Simulation summary

MgSr<sub>3</sub>Ba<sub>4</sub>Si<sub>4</sub> [Pm, no. 6] by MACE-MPA-0 (machine-learned potential) → transverse speed of sound in a polycrystal 2.026 km/s, elastic Debye temperature 208.6 K